inverse spinel O4SnZn2 [P4122], Er substitutional on Sn, with the pure elements as reservoirs; hybrid DFT (HSE06) (remark: the guest's 4f shell is frozen; not checked against measurements); formation energy with Fermi level in mid gap -2.65 eV; most stable charge with Fermi level in mid gap -1 e; formation energy with Fermi level at valence band top (charge +1) -2.55 eV; formation energy with Fermi level at valence band top (charge -1) -0.99 eV